r2SCAN+D3(BJ) gives Al1 Ir1 Li1 Ta1 (No. 216) an E_f of -0.76 eV atom⁻¹. LAK predicts that As1 La2 Pd2 Sn1 (No. 187) (keeping the La2Pd2GeAs lattice) has a DOS within ~0.2 eV of E_F of 0.453 states/eV per atom.